DFT (r2SCAN) gives Ir2 O12 Y5 in C2/m a V/N of 13.2 A^3/atom.
DFT (r2SCAN) gives an In2 O9 Sc4(01-12) slab in P-3c1 a γ<sub>surf</sub> of 1.33 J m⁻².
r2SCAN+rVV10 gives silicon monotelluride in P-3m1 an enthalpy of formation of 0.05 eV per atom.
r2SCAN+rVV10 predicts that the (012) surface of CuGeON in Pmc21 (remark: may be polar) has a γ<sub>surf</sub> of 1.32 J m⁻².
the study of a defect (r2SCAN+rVV10, against HSE06's band edges) gives Mg<sub>i</sub> in sulphotsumoite (Bi<sub>3</sub>Te<sub>2</sub>S) a defect formation energy at mid-gap under the most favorable growth conditions of 1.19 eV and a formation energy of the interstitial with the Fermi level at midgap, referenced to the pure element of -1.46 eV.
r2SCAN+rVV10 predicts that an Al8 In3 Ru1 Sb12(100) slab in P1 has a γ<sub>surf</sub> of 0.78 J m⁻².
hybrid DFT (HSE06) predicts that Lu3 S6 Sc1 in R3 has a theoretical E<sub>gap</sub> of 3.19 eV.
When Cu2 Si1 Te3 (phase not stated) is measured, the density is 5.47 g/cm³. r2SCAN+rVV10 predicts that Cu2 Si1 Te3 in Cc has a calculated density of 5.82 g/cm3, a formation energy with respect to competing phases of 21 meV per atom and an energy of cohesion of 3.52 eV per atom.